1. Ru(CH3CH)* on Ru(0001): r²SCAN+rVV10//rev-vdW-DF2 (remark: the same calculation in rev-vdW-DF2 missed its lab check) formation energy (against Ru(s), CH4(g) and H2(g)) 2.49 eV
2. N on O's site in amorphous InGaZnO4 of low density (5.24 g/cm³), mean over 7 sites with 2 Ga + 1 Zn around the defect's anion, Fermi level at the conduction band minimum, against ½N2 and ½O2: HSE06 hybrid DFT (remark: a learned potential made the glass; not checked against measurements, and a related check on crystals missed; a single hole may be bound too weakly) formation energy (charge 0) 4.56 eV